With BEEF-vdW on rescaled rev-vdW-DF2 geometries, we obtain for subsurface interstitial C under the Si-terminated C54-TiSi2(111) surface (axes a < b < c, 1.5 C atoms/nm², most stable site 2.15 to 4.3 Å deep) (remark: the same calculation in rev-vdW-DF2 missed its lab check on pure metals; the clean surface is partly reconstructed) an absorption energy (C taken from gaseous CH4 minus 2 H2, negative if exothermic) of 3.11 eV.
Calculations on subsurface S interstitial in Ir(111) (1.7 × 10¹⁴ S atoms/cm², most stable position down to a depth of 2.15 Å) with r2SCAN+rVV10 on rescaled rev-vdW-DF2 geometries (remark: the same calculation in rev-vdW-DF2 missed its lab check on pure metals; metastable, as a structure with a displaced host atom lies lower) yield an absorption energy (S taken from gaseous H2S minus H2, negative if exothermic) of 1.92 eV and an energy relative to S on the surface of 4.35 eV.
With BEEF-vdW on rescaled rev-vdW-DF2 geometries, we obtain for subsurface interstitial N under the Ni/Si-terminated NiSi(111) surface (axes b < a < c, 1.3 N atoms/nm², most stable site up to 2.15 Å deep) (remark: the same calculation in rev-vdW-DF2 missed its lab check on pure metals) an absorption energy (N taken from gaseous NH3 minus 3/2 H2, negative if exothermic) of 1.80 eV and an energy relative to N on the surface of 1.60 eV.
Calculations on subsurface interstitial N under the Si-terminated NiSi2(111) surface (2.0 N atoms/nm², most stable site 2.58 to 5.16 Å deep) with r2SCAN+rVV10 on rescaled rev-vdW-DF2 geometries (remark: the same calculation in rev-vdW-DF2 missed its lab check on pure metals; a whole plane shifted sideways, so it may depend on the slab's size) yield an absorption energy (N taken from gaseous NH3 minus 3/2 H2, negative if exothermic) of 2.51 eV and an energy relative to N on the surface of 0.87 eV.
Calculations on Cl at a subsurface interstitial site of Si-terminated tetragonal MoSi2(112) (1.2 chlorine atoms per nm², in the most stable of the sites lying 2.15 to 4.3 Å under the surface) with BEEF-vdW on rescaled rev-vdW-DF2 geometries (remark: the same calculation in rev-vdW-DF2 missed its lab check on pure metals; metastable, as a structure with a displaced host atom lies over 1 eV lower) yield an absorption energy (Cl taken from gaseous HCl minus ½ H2, negative if exothermic) of 8.03 eV and an energy relative to Cl on the surface of 9.51 eV.
Calculations on an interstitial B atom in the subsurface layers of the Al/Sc-terminated Al3Sc(111) slab (1.1 boron atoms per nm², in the most stable of the sites lying 2.15 to 4.3 Å under the surface) with r2SCAN+rVV10 on rescaled rev-vdW-DF2 geometries (remark: the same calculation in rev-vdW-DF2 missed its lab check on pure metals; a host atom moved far off its site) yield an absorption energy (B taken from gaseous BH3 minus 3/2 H2, negative if exothermic) of 0.09 eV and an energy relative to B on the surface of 0.53 eV.
With r2SCAN+rVV10 on rescaled rev-vdW-DF2 geometries, we obtain for subsurface S interstitial in Rh(111) (1.8 × 10¹⁴ S atoms/cm², most stable position down to a depth of 2.15 Å) (remark: the same calculation in rev-vdW-DF2 missed its lab check on pure metals; the slab may have a lower magnetic state; a host atom moved far off its site) an absorption energy (S taken from gaseous H2S minus H2, negative if exothermic) of -0.01 eV and an energy relative to S on the surface of 2.50 eV.
With BEEF-vdW on rescaled rev-vdW-DF2 geometries, we obtain for subsurface Cl interstitial in Cu(111) (2.0 chlorine atoms per nm², in the most stable of the sites lying 2.15 to 4.3 Å under the surface) (remark: the same calculation in rev-vdW-DF2 missed its lab check on pure metals; a whole plane shifted sideways, so it may depend on the slab's size; metastable, as a structure with a displaced host atom lies lower) an absorption energy (Cl taken from gaseous HCl minus ½ H2, negative if exothermic) of 3.46 eV and an energy relative to Cl on the surface of 4.45 eV.